When Au3 cluster on Al(111) (minimum-energy surface-parallel geometry) is calculated with r2SCAN+rVV10, the shortest Au-Au distance in the cluster is 2.86 angstrom, the shortest bond length to surface Al is 2.49 angstrom, the sum of the Hirshfeld spin moments of the cluster atoms is 0.0 μB and the energy to detach the cluster from the support with its shape held frozen (positive if bound) is 8.01 eV. We ran r2SCAN+rVV10 on a 3-atom Au cluster on bare monoclinic HfO2(-111) (lowest heaped or upright form) and found that its shortest Au-Au distance in the cluster is 2.55 angstrom, its shortest bond length to surface O is 2.07 angstrom, its cluster charge by Bader (QTAIM) partitioning is -0.13 e, its sum of the Hirshfeld spin moments of the cluster atoms is 0.8 μB and its energy to detach the cluster from the support with its shape held frozen (positive if bound) is 3.09 eV. We ran r2SCAN+rVV10 on an adsorbed gold cluster of 3 atoms on clean TiC(100) (minimum-energy surface-parallel geometry) and found that its shortest Au-Au distance in the cluster is 2.74 angstrom, its shortest bond length to surface C is 2.07 angstrom, its cluster charge by Bader (QTAIM) partitioning is -0.46 e, its sum of the Hirshfeld spin moments of the cluster atoms is 0.0 μB and its energy to detach the cluster from the support with its shape held frozen (positive if bound) is 4.97 eV. When a 4-atom Au cluster on bare TaC(100) (lowest flat-lying form) is calculated with r2SCAN+rVV10, the shortest Au-Au distance in the cluster is 2.61 angstrom, the shortest bond length to surface C is 2.37 angstrom, the cluster charge by Bader (QTAIM) partitioning is -1.28 e, the sum of the Hirshfeld spin moments of the cluster atoms is 0.0 μB and the energy to detach the cluster from the support with its shape held frozen (positive if bound) is 7.20 eV. We ran r2SCAN+rVV10 on a 4-atom Au cluster on bare MgO(100) (lowest heaped or upright form) and found that its shortest Au-Au distance in the cluster is 2.51 angstrom, its shortest bond length to surface O is 2.10 angstrom, its cluster charge by Bader (QTAIM) partitioning is -0.51 e, its sum of the Hirshfeld spin moments of the cluster atoms is 0.0 μB and its energy to detach the cluster from the support with its shape held frozen (positive if bound) is 3.16 eV. We ran DFT-PBEsol on a 2-atom Au cluster on bare β-Mo2N(001) (lowest heaped or upright form) and found that its shortest Au-Au distance in the cluster is 2.52 angstrom, its shortest bond length to surface Mo is 2.77 angstrom, its cluster charge by Bader (QTAIM) partitioning is -0.73 e, its sum of the Hirshfeld spin moments of the cluster atoms is 0.0 μB and its energy to detach the cluster from the support with its shape held frozen (positive if bound) is 3.55 eV. We ran r2SCAN+rVV10 on a 3-atom Au cluster on Ru(0001), with a full layer of H in fcc hollows (energetically preferred 3D or upright adsorption geometry) and found that its shortest Au-Au distance in the cluster is 2.60 angstrom, its shortest bond length to surface H is 1.92 angstrom, its cluster charge by Bader (QTAIM) partitioning is -0.13 e, its sum of the Hirshfeld spin moments of the cluster atoms is 0.0 μB and its energy to detach the cluster from the support with its shape held frozen (positive if bound) is 4.35 eV. When a 4-atom Au cluster on bare TiN(111), ending in Ti (lowest heaped or upright form) is calculated with DFT-PBEsol (remark: the slab's magnetism may be an artefact), the shortest Au-Au distance in the cluster is 2.71 angstrom, the shortest bond length to surface Ti is 2.66 angstrom, the cluster charge by Bader (QTAIM) partitioning is -2.47 e, the sum of the Hirshfeld spin moments of the cluster atoms is 0.0 μB and the energy to detach the cluster from the support with its shape held frozen (positive if bound) is 11.37 eV. When a 4-atom Au cluster on W(110) (lowest flat-lying form) is calculated with r2SCAN+rVV10, the shortest Au-Au distance in the cluster is 3.04 angstrom, the shortest bond length to surface W is 2.69 angstrom, the cluster charge by Bader (QTAIM) partitioning is -2.02 e, the sum of the Hirshfeld spin moments of the cluster atoms is 0.0 μB and the energy to detach the cluster from the support with its shape held frozen (positive if bound) is 13.11 eV. When a 2-atom Au cluster on Si(100)-(2×1), with one H on each dimer atom (lowest form found, including any reaction with the surface) is calculated with r2SCAN+rVV10 (remark: it reacts with the surface, and a lower structure may well be missing), the shortest Au-Au distance in the cluster is 2.66 angstrom, the shortest bond length to surface H is 1.64 angstrom, the cluster charge by Bader (QTAIM) partitioning is -0.57 e, the sum of the Hirshfeld spin moments of the cluster atoms is 0.0 μB and the energy to detach the cluster from the support with its shape held frozen (positive if bound) is 3.27 eV.